Calculated properties

G0W0@r2SCAN run on BaIn₄Te₇ (space group #7), start: r²SCAN, carriers: electrons finished: G0W0 electron effective mass along the lightest direction = 0.21 m0, me* (G0W0, heaviest direction) = 0.95 m0, assured DOS mass md* for electrons from G₀W₀ = 0.42 m0, electron Fermi-surface complexity factor from one-shot GW = 1.4, assured electron Fermi-surface complexity factor Nv*K* at the G₀W₀ level = 1.4
DFT-HSE06 run on K₃Al₂(PO₄)₃ (space group #33) finished: computed smallest direct band-gap energy Eg,dir = 6.39 eV